With one-shot HSE06 on r²SCAN+rVV10 orbitals and geometries, we obtain for a free-standing (100) film of 4 cation layers cut from α-PbO2-type (Pbcn) TiO2 (indexed on a 4.5 × 5.5 × 4.9 Å cell, bare) (remark: not checked against measurements; these methods wrongly put other TiO2 phases below rutile) a ΔE vs. bulk rutile (P42/mnm) of 524.0 meV per cation and a bulk energy of the corresponding polymorph with respect to rutile (P42/mnm) of -8.7 meV per cation.